DFT results

amorphous InGaZnO4 with 6.9 OH groups/nm², surface Zn atom (bonded to 3 O, and to O of the adsorbate; 3.4 Å below the adsorbate-free surface's top heavy atom) beside the adsorbed product of the step O-Zr(NEtMe)3* + H2O → O-Zr(NEtMe)2(OH)* + HNEtMe (earlier: Zr(NEtMe)4 binds at O-H and loses NEtMe as HNEtMe), coverage 0.86 per nm² by r2SCAN+rVV10 (remark: one small patch, and a learned potential made the glass; the surface is metastable, as it has a lower form; the product may have lower forms) → distance from Zn to its nearest bonded O neighbour 1.89 Å, longest Zn–O bond length 2.02 Å, Zn–O bond length to the adsorbate 1.97 Å
NiSi (nickel silicide) [Pnma], vacancy-mediated copper diffusion, on Ni's site, paired with a vacancy of Ni, axes b < a < c, rich limits set by the pure elements or spontaneous vacancies, ignoring other compounds by RPBE on r2SCAN geometries (remark: the same calculation in r2SCAN missed its lab check; diffusion in real samples may be far faster) → Q with thermal equilibrium vacancies (Ni-rich limit) 4.03 eV, Q with thermal equilibrium vacancies (Si-rich limit) 3.11 eV